Calculated properties

r2SCAN+rVV10 with HSE06 band edges run on ordered Mg0.5Zn0.5Se in P-4m2, W interstitial (W_i), alloy with an ordered atomic arrangement (remark: a lower state may be missing; spin-orbit coupling matters here, and is left out; less sure for a partly filled d or f shell; the host's gap may be too narrow) finished: (+/2+) charge transition level above the VBM = 1.72 eV, (+/2+) charge transition level below the CBM = 1.22 eV
DD-RSH-CAM run on tungsten oxide WO3 in P2_1/c, Be dopant on a W site (Be_W) finished: (4-/-) charge transition level above the VBM = 2.63 eV, (4-/-) charge transition level below the CBM = 1.23 eV
DFT (r2SCAN) run on HfZrO4 in Pc, La on Zr's site next to interstitial H, an ordered alloy, in its lowest form at each charge (remark: not checked against measurements) finished: (2-/0) charge transition level above the VBM = 3.03 eV, pressure derivative of the (0/-2) level position above the valence-band maximum = 4 meV/GPa, pressure coefficient of the depth of the (0/-2) charge transition level below the conduction band edge = 9 meV/GPa
G0W0 from r2SCAN + r2SCAN relaxation energies run on ordered PbZr0.5Ti0.5O3 in R3m, Ag dopant on a Zr site (Ag_Zr) (remark: less sure for a partly filled d or f shell; the host's gap is unsure; not converged with the cell's size; not checked against measurements) finished: (-/0) charge transition level above the VBM = 0.60 eV, (2-/-) charge transition level above the VBM = 1.01 eV, (3-/2-) charge transition level above the VBM = 1.13 eV
DD-RSH-CAM run on Ga3AlP4 in P-43m, Nb on Ga's site, an ordered alloy (remark: less sure for a partly filled d or f shell) finished: (0/+) charge transition level above the VBM = 0.74 eV, (0/+) charge transition level below the CBM = 1.64 eV
hybrid DFT (HSE06) run on sphalerite TeZn, Si dopant on a Te site (Si_Te) (remark: spin-orbit coupling matters here, and is left out; a charge may not be stable) finished: (0/+) charge transition level above the VBM = 0.11 eV, (0/+) charge transition level below the CBM = 2.22 eV
hybrid DFT (HSE06) run on InGaZnO4 in P2/m, Li on Zn's site next to N on O's site, with its cations ordered, on the O site with 2 Ga + 2 Zn neighbours at a mean 2.03 Å, net spin 1 μB at charge -1 and 0 μB at charge -2 (remark: the pair isn't bound at some charges) finished: (2-/-) charge transition level above the VBM = 2.89 eV, (2-/-) charge transition level below the CBM = 0.13 eV
DFT (r2SCAN) run on A-type La2O3, Co dopant on a La site (Co_La), overall spin moment 5 μB when the defect charge is +3, 6 μB when it is +2 (remark: the same atoms are lower as another defect; may be a broken-symmetry spin state; the spin is unsure; one charge would lose its carrier to a band; the host itself traps this carrier about as well; this method missed its lab check) finished: (2+/3+) charge transition level above the VBM = -0.12 eV, (2+/3+) charge transition level below the CBM = 4.35 eV